Computed values

rhombohedral LaAlO3 [R-3c], Er on Al's site by DD-RSH-CAM (remark: a further charge may be stable) => lowest stable charge 0.00 e
alpha-quartz GeO2 [P3121], interstitial Au by hybrid DFT (HSE06) (remark: a lower state may be missing; this method missed its lab check) => lowest stable charge -1 e
ordered In0.25Al0.75P [P-43m, #215], antimony replacing indium, atomically ordered alloy by r2SCAN with HSE06 band edges (remark: a charge may not be stable) => lowest stable charge -1 e
luzonite Ga0.75Al0.25As, zinc at an interstitial site, atomically ordered alloy by r2SCAN with HSE06 band edges (remark: a further charge may be stable; a lower state may be missing; the guest may have taken a host atom's site) => lowest stable charge 0.00 e